formula & symmetry & system & theory & remark & calculated minimum direct band gap [eV] \\
\hline
C16H12O2 & P2_1 & - & rVV10 & - & 2.758 \\
Cd4Zn2S3Te3 & Cm & (001) plane strained biaxially by -1% & GGA-PBEsol & doubtful: the gap is so narrow that the bands may be crossed or inverted & 0.068 \\